Formula  System  Functional  Remark  Result
AlInSe2Te in a single α-In2Se3-type layer with bottom-up stacking Se, Al, Te, In, Se  a polar AbBaC stacking with its lattice relaxed independently, compared with the polar form whose tetrahedral metal is at the bottom  r2SCAN  not checked against measurements  total energy referenced to the polar state -17.68 meV per 5-atom cell
AlGaSe2Te in a single α-In2Se3-type layer with bottom-up stacking Se, Al, Te, Ga, Se  the polar form is the one with its fourfold metal below, in a form with sixfold metals and the middle anion off-centre, on the polar form's lattice  r2SCAN  not checked against measurements; the gap closes away from the polar form, so it's sensitive to the k-mesh; the polar form is unstable  total energy referenced to the polar state -83.17 meV per 5-atom cell
GaInSe3 quintuple layer of α-In2Se3 type (Se-In-Se-Ga-Se from the top)  reversed polarity (4-fold metal at top), cell clamped to the polar one (4-fold metal at bottom)  r2SCAN  not checked against measurements  total energy referenced to the polar state 468.10 meV per 5-atom cell; voltage of the top-side vacuum with respect to the bottom-side vacuum 1.136 V
an α-In2Se3-type monolayer of Ga2SeTe2 (Se-Ga-Te-Ga-Te from the bottom)  the polar form is the one with its fourfold metal below, in a form with sixfold metals and the middle anion centred (AbCaB), on the polar form's lattice  HSE06 on r²SCAN+rVV10 geometries  not checked against measurements; rough, as the gap is nearly or fully closed; the polar form is unstable  total energy referenced to the polar state 408.88 meV per 5-atom cell
α-In2Se3-type monolayer of In2Se2Te (Se-In-Se-In-Te from the bottom)  a polar AbBaC stacking with its lattice relaxed independently, compared with the polar form whose tetrahedral metal is at the bottom  PBEsol  not checked against measurements; rough, as the gap is nearly or fully closed; the gap closes away from the polar form, so it's sensitive to the k-mesh  total energy referenced to the polar state 11.10 meV per 5-atom cell